DFT results

At the r2SCAN level, a two-dimensional crystal of BN shows an electron affinity of 0.81 eV.